We ran DD-RSH-CAM on the point defect Au_Zn in ZnTe (space group F-43m) (remark: this charge state isn't settled) and found that its distance from the Au atom to its nearest neighbour, Te (charge +1) is 2.66 Å, its displacement of the Au atom from the lattice site (charge +1) is 0.11 Å, its distance from the Au atom to its nearest neighbour, Te (charge 0) is 2.67 Å and its displacement of the Au atom from the lattice site (charge 0) is 0.08 Å.